DFT results

crystal & case & functional & remark & quadrupole coupling C_Q of ¹¹⁵In [MHz] & field-gradient asymmetry η \\
\hline
amorphous InGaZnO4 (cooled at 3 K/ps) & In atom (bonded to 5 O; 3.95 Å from the defect) at an O vacancy holding two H (charge +2; as one H on metal and a hydroxyl; the missing O was bonded to 1 In, 1 Ga and 1 Zn; nearest metals In at 2.0 Å, Ga at 2.0 Å, Zn at 2.5 Å, Zn at 2.9 Å and Ga at 2.9 Å) & r2SCAN & such values missed their lab check, which had only other elements; a learned potential made the glass & -142 & 0.60 \\